Computed values

Within HSE06 hybrid DFT, ordered Mo0.75W0.25N2 (No. 187) is found to have a calculated band gap of 1.36 eV.